r2SCAN predicts that Cu2La2AsO2Te (P4mm) has a closest La–O contact distance of 2.35 angstrom, a closest Cu–As contact distance of 2.43 angstrom and a closest Cu–Te contact distance of 2.69 angstrom.

r2SCAN predicts that nickel tin germanide (NiSnGe) (F-43m) has a L* value of 84, a redness (a*) of 1, a b* value of 8 and a metric chroma C*ab of 8.

r2SCAN gives Sc3Ir7P4 (C2/m) a stiffness matrix element C11 of 383 GPa, a stiffness matrix element C12 of 154 GPa, a stiffness matrix element C13 of 161 GPa, a stiffness matrix element C22 of 351 GPa, a stiffness matrix element C23 of 175 GPa and a stiffness matrix element C33 of 325 GPa.

r2SCAN+rVV10 predicts that rubidium indium bismuth hydride (RbInBiH) (R3m) has an atomic volume of 31.5 A^3/atom.

r2SCAN gives yttrium scandium copper germanide (YScCu2Ge2) (P-3m1) an Y 4d orbital occupancy per atom of 2.1, an yttrium 4d band centre (filled states only, Fermi level at zero) of -2.70 eV, a Sc 3d orbital occupancy per atom of 1.9, a scandium 3d band centre (filled states only, Fermi level at zero) of -2.47 eV, a Cu 3d orbital occupancy per atom of 9.7 and a copper 3d band centre (filled states only, Fermi level at zero) of -3.61 eV.

r2SCAN predicts that EuAgSeF (P4/nmm) has a solar absorptivity of the opaque material of 80 %, a luminous transmittance of a 10 nm thick film of 81 %, a hyperbolic window width of 0.00 eV and a mean imaginary part of the interband dielectric function from 800 to 2500 nm of 3.1.

r2SCAN predicts that platinum gold antimonide (PtAuSb4) (P2_1/c) has a ρλ figure of merit along the worst transport axis of 20.6 ×10⁻¹⁶ Ω m².

r2SCAN predicts that thallium barium actinium fluoride (TlBa2AcF8) (I-4m2) has a Tl 6s orbital occupancy per atom of 1.9, a centre of gravity of the occupied Tl 6s states with respect to the top of the valence band of -1.72 eV, a Tl 6p orbital occupancy per atom of 0.4, a centre of gravity of the occupied Tl 6p states with respect to the top of the valence band of -2.86 eV, a Ba 5p orbital occupancy per atom of 5.9 and a centre of gravity of the occupied Ba 5p states with respect to the top of the valence band of -9.86 eV.